Simulation summary

(110)-oriented TiCoAgAl surface (space group P4mm), 4.0 Å film
functional: r2SCAN
work function: 4.33 eV

(001)-oriented La3PSe2 surface (space group Immm), 6.4 Å film
functional: HSE06
remark: doubtful
work function: 2.47 eV

(110)-oriented TaTe2Br2 surface (space group C2/m), 11.1 Å film
functional: r2SCAN
work function: 5.13 eV

(11-20)-oriented Ba2AgCu surface (space group R3m), 4.6 Å film
functional: PBEsol
work function: 2.69 eV